Within r2SCAN+rVV10, Cu2BeSnTe4 (space group I-4) is found to have a mean atomic volume of 26.7 Å3/atom.
CaYRh4 (space group F-43m) was studied in r2SCAN meta-GGA, where its mean atomic volume equals 17.6 Å3/atom.